GGA-PBE predicts that L12 PdCu3 (Pm-3m) (remark: doubtful) has a ⟨v_F⟩ of 6.323 10⁵ m/s.
GGA-PBE gives WN (#186) (remark: doubtful) a ⟨v_F⟩ of 3.869 10⁵ m/s.